First-principles data

Task: estimate the hybrid DFT (HSE06) result for interstitial ruthenium (Ru_i) in zircon (ZrSiO4).
Answer: distance from the Ru atom to its nearest neighbour, O (charge -2) 2.04 Å

Task: estimate the r²SCAN+rVV10 on r²SCAN geometries result for one impact of a neutral 50 eV Ar atom on OH/NH-terminated β-Si3N4(0001) (6.0 and 6.0 nm⁻², respectively) (normal incidence, aimed 0.1 Å from the highest Si atom, on a line passing 0.96 Å from O 1.2 Å above the top and 1.84 Å from H 1.1 Å above the top, slab at 0 K) (remark: not checked against measurements; one trajectory, not a mean).
Answer: lasting energy change (of the relaxed slab and whatever left it, at rest, over the untouched slab and the free projectile) 4.31 eV

Q: What does r²SCAN+rVV10 give for the etch step (*Si)3Si(CH3) + HCl(g) → (*Si)3SiCl + CH4(g) (HCl replacing CH3) on CH3-passivated Si(111) with one CH3 per outermost Si atom (1.15 nm² surface cell)?
A: The zero-point correction to the activation barrier (from the adsorbed state) is 0.05 eV, the zero-point correction to the transition-state energy (relative to the separated reactants) is 0.07 eV, the zero-point correction to the adsorption energy before reaction is 0.03 eV and the zero-point correction to the reaction energy (from the separated reactants to the separated products) is 0.07 eV.

Task: estimate the HSE06 on r²SCAN geometries result for a Ga atom (bonded to 5 O; 2.21 Å from the defect) at an O vacancy holding one H (charge +1; as H on metal; the missing O was bonded to 3 Ga; nearest metals Ga at 1.7 Å, Ga at 2.1 Å, Ga at 2.2 Å, Ga at 3.4 Å and Ga at 3.6 Å) in amorphous indium gallium oxide with an atomic In:Ga ratio of 1:5 (remark: such values missed their lab check; a learned potential made the glass; the structure isn't a minimum in HSE06).
Answer: quadrupole coupling C_Q of ⁷¹Ga -20.0 MHz